Calculated properties

We ran r²SCAN+rVV10 on H/GaAs(110) with 13.3 H atoms nm⁻² adsorbed on the originally clean surface (surface area of 1.35 nm² per cell) (remark: a rebuilt layer, which a real surface needn't reach) and found that its mean Bader charge before the modification (surface As bonded to 1 H of the added atoms) is -0.65 e, its mean Bader charge after the modification (surface As bonded to 1 H of the added atoms) is -0.32 e, its mean length of the intact back bonds to Ga before the modification (surface As bonded to 1 H of the added atoms) is 2.438 Å and its mean length of the intact back bonds to Ga after the modification (surface As bonded to 1 H of the added atoms) is 2.454 Å.